DFT results

GGA-PBEsol run on Sr3Au2SnPb3 (space group Cm) finished: mean Sn–neighbor distance (3 nearest neighbors) = 2.939 Å, mean Pb–neighbor distance (3 nearest neighbors) = 2.907 Å